Simulation summary

At the HSEsol level, monoclinic CdGaSiN3 (#9) shows a magnetization M of 0.00 μ_B/atom.
At the r²SCAN+rVV10 level, rhombohedral AgHgCl3 (#161) shows a magnetization M of 0.00 μ_B/atom.